Computed values

[DFT (LDA)] orthorhombic Ta₃CN₂ in Amm2, (010) slab, d_slab = 9.2 Å (remark: doubtful: it includes the strain energy of another functional's geometry): surface energy = 3.70 J m-2
[MACE-MPA-0 (machine-learned potential)] tetragonal ZrCoNiSi₂ in I4̄m2: bulk modulus = 175 GPa
[DFT (LDA)] hexagonal NbWSe₄ in P6̄m2: N(E) within ~0.4 eV of E_F = 0.409 states/eV per atom
[DFT-PBEsol] Ta3Nb2C5 in Immm, (010) surface, 6.7 Å film: surface energy = 1.75 J m-2
[HSE06@PBE] rhombohedral lithium aluminum disulfide in R3m, (112̄0) slab, d_slab = 7.6 Å: calculated minimum direct band gap = 3.664 eV
[DFT-PBEsol] tetragonal Ru₃IrNi₂Al₆ in P4mm, Cu at the Ni position (CuNi) (site 2 of 2), substitution level 1/4: unit cell dimension a = 4.168 Å, c = 8.907 Å, average distance from the dopant site to its 8 nearest neighbors = 2.593 Å, change in cell volume per atom = 0.706 %
[DFT (LDA)] monoclinic ordered Mg₀.₆Hg₀.₄S₀.₄Te₀.₆ in Cm: cell volume per atom = 28.3 Å³ per atom
[hybrid DFT (HSE06)] rhombohedral Be₃ZnS₂Te₂ in R3m, (112̄0) slab, d_slab = 3.8 Å: conduction band minimum below the vacuum level = 2.49 eV
[DFT-PBEsol] rhombohedral ordered AlAs₀.₅Sb₀.₅ in R3m, (112̄0) slab, d_slab = 8.5 Å: ionisation energy = 4.97 eV
[PBE+D3(BJ)] trigonal In₂GaSbAs₂ in P3m1, neutral In self-interstitial (Inᵢ), supercell size: 24 atoms, reference: pure elements (remark: doubtful): energy of formation = 1.85 eV
[DFT-PBEsol] Zr2Rh in I4/mcm, Au substituting for Rh, 1 in 8: N(E) within ~0.4 eV of E_F = 1.227 states/eV per atom
[DFT-PBE] rhombohedral ordered CdS₀.₅Se₀.₅ in R3m, Sb at the Se position (SbSe), doped with 14.3% antimony (remark: doubtful: the moment doesn't fit the electron count, so bands are partly filled on this k-mesh): net magnetic moment of the simulation cell (spin only) = 0.783 Bohr magnetons, highest spin magnetic moment among all atomic sites = 0.149 Bohr magnetons